thermally activated (plasma-free) ALD of WSi2 on tetragonal WSi2(112) with Si termination, half-cycles in the order WOF4, SiH3N(CH3)2, doses: 10 Pa for 2 s then 100 Pa for 10 s, with 5 s purges
functional: a mean-field microkinetic model on RPBE//rev-vdW-DF2 (worse than guessing on published processes)
remark: this model missed its lab check; some by-products' volatility is assumed; saturation is unsure, as dense layers rebuild the surface; no growth of WSi2; that may be false, as this functional puts deposition too far uphill
net per-cycle Si growth at 400 °C: 0.011 atoms/nm²
net per-cycle W growth at 400 °C: 0.0055 atoms/nm²

thermal ALD of TiSi2 films on a (021)-oriented, Si-terminated C49-TiSi2 substrate (axes a < c < b) by successive exposures to TiBr4 and Si2H6, doses: 10 Pa for 2 s then 100 Pa for 10 s, with 5 s purges
functional: a mean-field microkinetic model on r2SCAN+rVV10//rev-vdW-DF2 (worse than guessing on published processes)
remark: this model missed its lab check; some by-products' volatility is assumed; no growth of TiSi2; that may be false, as this functional puts deposition too far uphill
net per-cycle Si growth at 100 °C: 0.00 atoms/nm²
net per-cycle Ti growth at 100 °C: 0.00 atoms/nm²
net per-cycle Si growth at 200 °C: 0.00 atoms/nm²
net per-cycle Ti growth at 200 °C: 0.00 atoms/nm²
net per-cycle Si growth at 300 °C: 0.15 atoms/nm²
net per-cycle Ti growth at 300 °C: 0.076 atoms/nm²